ScFeSi2 (Cmce): theory against experiment

Density. Calculations give 4.63 g/cm³ with DFT (r2SCAN). Experiment gives 4.52 g/cm³ (X-ray density, X-ray diffraction).